Simulation summary

Calculations on a surface Co atom (bonded to 7 Si, and to S of the adsorbate; 0.3 Å below the adsorbate-free surface's top heavy atom) beside intact adsorbed MeSH on bare CoSi2(111), ending in a Si-Co-Si trilayer (coverage 0.91 per nm²) with PBEsol ΔSCF on r2SCAN+rVV10 geometries (remark: its lab check passed, but had no case like this; its calibration, in a metal, may not carry over) yield a core-level Co 2p3/2 binding energy (from the Fermi level, calibrated to one measured line) of 778.46 eV. Calculations on a surface Co atom (bonded to H and 9 Co, and to Si of the adsorbate; 0.1 Å above the adsorbate-free surface's top heavy atom; one of 2 alike) beside reacted SiH2Cl2 (split into Cl2Si (on Co) and 2 × H (on Co)) on adsorbate-free Co(0001) (adsorbate coverage of 1.19 per nm²) with RPBE ΔSCF on r2SCAN+rVV10 geometries (remark: its lab check passed, but had no case like this; its calibration, in a metal, may not carry over; other products may be lower; about the mean of a spin-split line) yield a core-level Co 2p3/2 binding energy (from the Fermi level, calibrated to one measured line) of 778.33 eV.